crystal, symmetry, functional, result, experiment
ReTcO6, "Fm-3m, no. 225", r2SCAN meta-GGA, density 6.03 g/cm³; energy above competing phases 3 meV/atom; cohesive energy 5.44 eV/atom; states at Fermi level 0.24 per eV per atom, -
PtSiS, R3m, r2SCAN+D4, density 7.92 g/cm³; energy above competing phases 220 meV/atom, -
Nd7ThB48, "P4/mmm, no. 123", r2SCAN meta-GGA, density 5.20 g/cm³; energy above competing phases 2 meV/atom; states at Fermi level 0.11 per eV per atom, -
Li5NbO5, "C2/m, no. 12", r2SCAN meta-GGA, density 3.24 g/cm³; energy above competing phases 10 meV/atom; cohesive energy 5.03 eV/atom, -
FrPaO3, "Pm-3m, no. 221", r2SCAN meta-GGA, density 9.41 g/cm³; energy above competing phases -122 meV/atom, -
Ba2MgAsP, "Cmc21, no. 36", r2SCAN+rVV10, density 4.32 g/cm³; energy above competing phases 9 meV/atom; cohesive energy 3.81 eV/atom, -
NbO(AsO4), "P212121, no. 19", r2SCAN meta-GGA, density 3.86 g/cm³; cohesive energy 5.47 eV/atom, -
YSnS2, "R-3m, no. 166", r2SCAN+rVV10, density 4.12 g/cm³; energy above competing phases 214 meV/atom; cohesive energy 4.92 eV/atom; states at Fermi level 0.17 per eV per atom, -
PbTe3, "P4/mmm, no. 123", r2SCAN+rVV10, density 7.40 g/cm³; energy above competing phases 63 meV/atom; cohesive energy 2.84 eV/atom; states at Fermi level 0.34 per eV per atom, -
BeAl2GeO6, "Pnma, no. 62", r2SCAN meta-GGA, density 4.54 g/cm³; cohesive energy 5.99 eV/atom, -
AlBS3, C2/m, r2SCAN meta-GGA, density 1.97 g/cm³; energy above competing phases 55 meV/atom; cohesive energy 4.55 eV/atom, -
ScTi2Ru3, "P4/mmm, no. 123", r2SCAN meta-GGA, density 8.18 g/cm³; energy above competing phases -4 meV/atom; cohesive energy 6.15 eV/atom; states at Fermi level 0.31 per eV per atom, -
Mg4NbRh5, "P4/m, no. 83", r2SCAN meta-GGA, density 7.78 g/cm³; energy above competing phases 3 meV/atom; cohesive energy 4.64 eV/atom; states at Fermi level 0.36 per eV per atom, -
La2NiCu3Si4, "P-4m2, no. 115", r2SCAN meta-GGA, density 6.31 g/cm³; energy above competing phases 6 meV/atom; cohesive energy 4.94 eV/atom; states at Fermi level 0.37 per eV per atom, -
YTaOsPtSb2, Pmn21, r2SCAN meta-GGA, density 11.46 g/cm³; energy above competing phases 69 meV/atom; cohesive energy 5.94 eV/atom, -
LiZn2Ge, "F-43m, no. 216", r2SCAN meta-GGA, density 5.77 g/cm³; cohesive energy 2.13 eV/atom; states at Fermi level 0.279 per eV per atom, -
Sc3Ti5N8, "R-3m, no. 166", r2SCAN meta-GGA, density 5.01 g/cm³; energy above competing phases 8 meV/atom; cohesive energy 6.64 eV/atom; states at Fermi level 0.36 per eV per atom, -
ErZr2TaRu4, "P4/mmm, no. 123", r2SCAN meta-GGA, density 11.30 g/cm³; energy above competing phases 21 meV/atom; states at Fermi level 0.23 per eV per atom, -
La4S2Br3, "P-3m1, no. 164", vdW-DF3-opt2, density 5.60 g/cm³; energy above competing phases 14 meV/atom; states at Fermi level 0.55 per eV per atom, -
Ca3As2F4, Pmm2, r2SCAN meta-GGA, density 3.74 g/cm³; energy above competing phases 41 meV/atom; cohesive energy 4.80 eV/atom; states at Fermi level 0.07 per eV per atom, -
Li5MgHf18N24, "P-3m1, no. 164", r2SCAN meta-GGA, density 11.26 g/cm³; energy above competing phases 22 meV/atom; cohesive energy 6.78 eV/atom; states at Fermi level 0.12 per eV per atom, -
Fe14CoAl, "Cmmm, no. 65", r2SCAN meta-GGA, density 7.65 g/cm³; energy above competing phases 11 meV/atom; cohesive energy 4.68 eV/atom; states at Fermi level 0.48 per eV per atom, -
MnCN2, "I-42d, no. 122", r2SCAN meta-GGA, density 5.00 g/cm³; cohesive energy 4.94 eV/atom, -
AgInTe2, "Pna21, no. 33", r2SCAN+rVV10, density 5.93 g/cm³; energy above competing phases 6 meV/atom; cohesive energy 3.03 eV/atom, "AgInTe2 (I-42d): cohesive energy = 2.68 eV per atom (heat of atomization); AgInTe2 (chalcopyrite, I-42d): density = 6.12 g/cm³ (X-ray)"